| Compound | Case | Method | Remark | Result |
|---|---|---|---|---|
| Mo(110), with half a layer of O in threefold hollows (2×1) | C atom (bonded to 3 H and C; C-C 1.52 Å; one of 2 alike) of intact adsorbed GaEt3, coverage 0.89 per nm² | PBEsol ΔSCF on r2SCAN+rVV10 geometries | not checked against measurements; at best metastable, as a reacted form is lower | shift in carbon 1s binding energy from that of C bonded to 3 H and C in triethylgallium (TEG) vapor, once the pre-adsorption surface work function is added -1.43 eV |
| clean NiSi(010) (Pnma setting, b the shortest axis) | C atom (bonded to O and Co, and to Ni of the surface) of intact adsorbed Co(CO)3(NO), coverage = 0.89/nm2 | RPBE ΔSCF on r2SCAN+rVV10 geometries | not checked against measurements; the thin slab distorts; the surface is metastable, as it has a lower form; partly dissociated, with a bond stretched by over 18%; a bond of the surface opens | ΔBE(C 1s) vs. C bonded to O and Co in Co(CO)$_{3}$(NO)(g), bare-surface work function added -3.17 eV |
| α-cristobalite SiO2(101) with 4.9 single silanols per nm² | C atom (in C2H2; bonded to H and C, and to Si of the surface) of reacted C2H2 (turned into C2H3O (with OH from the slab, on Si)), coverage 0.61 per nm² | r2SCAN ΔSCF on r2SCAN+rVV10 geometries | not checked against measurements; other products may be lower | ΔBE(C 1s) vs. C bonded to H and C in C$_{2}$H$_{2}$(g) -1.81 eV; initial-state part of the C 1s shift (relative to C bonded to H and C in gaseous C2H2) -0.10 eV; final-state (screening) part of the C 1s shift (relative to C bonded to H and C in gaseous C2H2) -1.71 eV |
| amorphous Al$_{2}$O$_{3}$ surface with OH at an areal density of 7.2 nm⁻² | C atom (in C2H6Al; bonded to 3 H and Al; one of 2 alike) of reacted AlMe3 (split into C2H6Al (on O) and CH3 (on Al)), coverage = 0.90/nm2 | PBEsol ΔSCF on r2SCAN+rVV10 geometries | not checked against measurements; one small patch, and a learned potential made the glass; the surface is metastable, as it has a lower form; other products may be lower | chemical shift of the carbon 1s binding energy relative to carbon bound to 3 H and Al in vapour-phase trimethylaluminium -1.45 eV |
| Ru(0001), with a quarter layer of O in hcp hollows (2×2) | C atom (bonded to 3 H and N; one of 2 alike) of intact adsorbed SiMe3(NMe2), coverage 0.99 per nm² | RPBE ΔSCF on r2SCAN+rVV10 geometries | not checked against measurements | C 1s core-electron binding energy shift (ΔCEBE) from C with 3 H and one N as bonded neighbours in an isolated DMATMS molecule, adsorbate-free work function added -0.84 eV |
| clean NiAl(110) | C atom (in C4H10Ga; bonded to 3 H and C; one of 2 alike) of reacted GaEt3 (split into C4H10Ga (on Al and Ni) and C2H5 (on Al and Ni)), coverage = 1.08/nm2 | RPBE ΔSCF on r2SCAN+rVV10 geometries | not checked against measurements; other products may be lower | shift in carbon 1s binding energy from that of C bonded to 3 H and C in triethylgallium (TEG) vapor, once the pre-adsorption surface work function is added -1.06 eV |
| adsorbate-free Ir (111) facet | C atom (bonded to H and 2 C, and to Ir of the surface; one of 2 alike) of intact adsorbed Pt(MeCp)Me3, coverage = 0.98/nm2 | r2SCAN ΔSCF on r2SCAN+rVV10 geometries | not checked against measurements | core-level C 1s binding-energy shift (relative to C bonded to H, 2 C and Pt in gaseous Pt(MeCp)Me3, 1.41, 1.43 and 2.33 Å from its heavy neighbours, after adding the adsorbate-free surface's work function) -0.81 eV; initial-state part of the C 1s shift (relative to C bonded to H, 2 C and Pt in gaseous Pt(MeCp)Me3, 1.41, 1.43 and 2.33 Å from its heavy neighbours, after adding the adsorbate-free surface's work function) 1.56 eV; final-state (screening) part of the C 1s shift (relative to C bonded to H, 2 C and Pt in gaseous Pt(MeCp)Me3, 1.41, 1.43 and 2.33 Å from its heavy neighbours, after adding the adsorbate-free surface's work function) -2.37 eV |
| hydroxylated monoclinic HfO2(-111), with 2.3 terminal OH and 2.3 bridging OH per nm² | C atom (in C7H11HfN; bonded to H, 2 C and Hf; one of 5 alike) of the adsorbed product of the step O-H* + O-Hf(C5H5)(NMe2)2* → (O)2Hf(C5H5)(NMe2)* + HNMe2 (earlier: HfCp(NMe2)3 binds at O-H and loses NMe2 as HNMe2), coverage 0.76 per nm² | r2SCAN ΔSCF on r2SCAN+rVV10 geometries | not checked against measurements; the product may have lower forms | C 1s CLS (zero at C attached to H, 2 C and Hf in gas-phase Hf(C5H5)(NMe2)3) -0.41 eV; initial-state part of the C 1s shift (relative to C bonded to H, 2 C and Hf in gaseous HfCp(NMe2)3) 0.46 eV; final-state (screening) part of the C 1s shift (relative to C bonded to H, 2 C and Hf in gaseous HfCp(NMe2)3) -0.87 eV |
| ZrO$_{2}$($\bar{1}$11) (monoclinic, clean surface) | C atom (bonded to 3 H and N; C-N 1.46 Å) of intact adsorbed Hf(NMe2)4, coverage = 0.75/nm2 | r2SCAN ΔSCF on r2SCAN+rVV10 geometries | not checked against measurements | C 1s CLS vs. the C site with one N and 3 H as bonded neighbours in gas-phase TDMAHf -0.18 eV; ΔBE_initial(C 1s) relative to C bound to 3 H and N in gas-phase TDMAHf 1.25 eV; C 1s final-state shift referenced to C bonded to 3 H and N in gaseous TDMAHf -1.43 eV |
| c-boron nitride | B-site C (C$_{B}$), charge -1, atom: C with 3 N at 1.48 to 1.49 Å and 1 B at 1.61 Å, part of the defect | HSE06 ΔSCF on r2SCAN geometries | such values missed their lab check | C 1s XPS chemical shift vs. C on the N site (q = -1) 5.45 eV |
| clean RuAl(110) | C atom (in C2H7NSi; bonded to 3 H and N; one of 2 alike) of reacted SiH3(NMe2) (split into C2H7NSi (on Al and Ru) and 2 × H (on Ru)), coverage = 1.00/nm2 | PBEsol ΔSCF on r2SCAN+rVV10 geometries | not checked against measurements; other products may be lower | core-level C 1s binding-energy shift (relative to C bonded to 3 H and N in gaseous SiH3(NMe2), after adding the adsorbate-free surface's work function) -1.51 eV |
| clean GaN(10$\bar{1}$0) | C atom (in C3H9Si; bonded to 3 H and Si; C-Si 1.86 Å; one of 2 alike) of the adsorbed product of the step SiMe3(NMe2) → SiMe3* + NMe2*, coverage = 1.01/nm2 | PBEsol ΔSCF on r2SCAN+rVV10 geometries | not checked against measurements; the product may have lower forms | C 1s core-level shift relative to C bonded to 3 H and one Si in gas-phase SiMe3(NMe2) -1.10 eV |
| pristine p(2×2)-reconstructed Si(100) with buckled dimers | C atom (bonded to H, 2 C and Zr; one of 5 alike) of intact adsorbed ZrCp(NMe2)3, coverage = 0.85/nm2 | PBEsol ΔSCF on r2SCAN+rVV10 geometries | not checked against measurements; partly dissociated, with a bond stretched by over 18%; less sure, as electrons probably drifted into a level that the hole pulls down | core-level C 1s binding-energy shift (relative to C bonded to H, 2 C and Zr in gaseous ZrCp(NMe2)3) 0.41 eV |
| clean GaAs(110) | C atom (bonded to H and 2 C) of intact adsorbed acetylacetone (enol), coverage = 0.74/nm2 | PBEsol ΔSCF on r2SCAN+rVV10 geometries | not checked against measurements; less sure, as electrons probably drifted into a level that the hole pulls down | ΔBE(C 1s) vs. C bonded to H and 2 C in Hacac(g) -0.17 eV |
| monoclinic gallium oxide | O-site N next to O-site C (N$_{O}$–C$_{O}$), charge +1, on the O site with 3 Ga at 1.84 to 1.94 Å, atom: C with 1 N at 1.30 Å and 2 Ga at 1.96 to 2.06 Å, part of the defect | HSE06 ΔSCF on r2SCAN geometries | such values missed their lab check | C 1s core-level binding energy shift relative to interstitial C in charge state +4 -7.83 eV |
| adsorbate-free Cu (111) facet | C atom (bonded to 3 H and Al; one of 2 alike) of intact adsorbed AlMe2Cl, coverage = 1.14/nm2 | r2SCAN ΔSCF on r2SCAN+rVV10 geometries | not checked against measurements | vacuum-referenced C 1s BE shift (adsorbate-free substrate's work function added) from the vapor-phase Me2AlCl value for C with bonds to 3 H and Al -2.27 eV; initial-state part of the C 1s shift (relative to C bonded to 3 H and Al in gaseous AlMe2Cl, after adding the adsorbate-free surface's work function) 0.06 eV; final-state (screening) part of the C 1s shift (relative to C bonded to 3 H and Al in gaseous AlMe2Cl, after adding the adsorbate-free surface's work function) -2.33 eV |